[DFT (PBEsol)] A15 trivanadium silicide [Pm-3n], (100) face: E_surf = 2.77 J m-2
[r²SCAN+rVV10] Ba3ThTe7 [Imm2]: lattice contribution to the thermal conductivity along a at 300 K (Boltzmann transport, r2SCAN functional) = 0.80 W m-1 K-1, b-axis κ_l at T = 300 K obtained by solving the BTE with the r²SCAN functional = 0.57 W m-1 K-1, κ_L along c at 300 K (r2SCAN-BTE) = 0.65 W m-1 K-1, cutoff MFP giving half of the total lattice thermal conductivity at 300 K by the BTE with the r2SCAN meta-GGA = 12.0 nm, Tr(κ_L)/3 of the isotopically pure material at 300 K (BTE, r2SCAN functional) = 0.68 W m-1 K-1, four-phonon scattering rate of heat-carrying phonons normalized to their total rate at 300 K (Boltzmann equation, r2SCAN functional) = 13.2 %
[Boltzmann equation in the hybrid HSE06] ilmenite-type zinc metagermanate [R-3]: relative coherence contribution to the lattice thermal conductivity at 300 K (BTE, HSE06) = 4.26 %, lattice thermal conductivity anisotropy ratio κ_max/κ_min at 300 K (BTE, HSE06) = 1.59, HSE06 lattice thermal conductivity along the least conductive direction at 300 K = 6.38 W m-1 K-1, mode-averaged relative phonon linewidth ⟨Γ/ω⟩ (HSE06 + BTE, 300 K) = 1.85 %, direction-averaged lattice thermal conductivity κ_lat at 300 K from the HSE06 phonon BTE = 8.91 W m-1 K-1
[HSE06 hybrid DFT] RhLuO3 perovskite: V/N = 11.0 Å³ per atom
[r²SCAN+rVV10] Ag2Pt3 [R-3m]: plasma frequency along the a axis = 7.76 eV, b-axis plasma energy ħω_p = 7.76 eV, c-axis plasma energy ħω_p = 4.73 eV, maximum directional plasma frequency ω_p,max = 7.76 eV
[r²SCAN+rVV10] Sc5Sb4Se [Immm], (010) face: work function φ = 3.94 eV
[r2SCAN meta-GGA] ZrNbB2 [Amm2]: minimum over directions of the phonon-limited resistivity ρ at 300 K (r2SCAN, with SOC correction if any) = 7.93 μΩ cm
[r²SCAN+rVV10] Ga2CuAsTe2 [I-4m2]: formation enthalpy = -0.34 eV atom⁻¹
[r2SCAN meta-GGA] Pd5Sr7 [C2/m]: bulk elastic modulus = 32 GPa
[r²SCAN+rVV10] NbLaSi [P4/nmm]: theoretical band-gap energy = 0.00 eV
[r²SCAN+U with the gap of HSE06, with independent particles] Sr3FeMoO7 [I4mm]: k (film, λ = 248 nm) = 1.08, optical constant n of the film at a wavelength of 248 nm = 1.99
[r2SCAN meta-GGA] Al4MgSc5 [P4/mmm]: G = 44 GPa, Young modulus = 110 GPa
[r2SCAN meta-GGA] Al2Ni9Cr [P4/mmm]: net spin moment = 0.02 μB per atom
[r2SCAN meta-GGA] AcNaS2 [I4_1/amd]: formation enthalpy = -2.11 eV atom⁻¹
[r²SCAN+rVV10] ZnSr2GeSi2 [Pmm2]: crystallographic density D_x = 4.38 g/cm^3, formation energy ΔE_cp relative to the most competing phases = 18 meV atom⁻¹, cohesive energy per atom = 3.75 eV atom⁻¹, density of states at the Fermi level = 0.34 per eV per atom
[r²SCAN+U] Rh2TeO6 [P4_2/mnm], (110) face: E_surf = 1.03 J m-2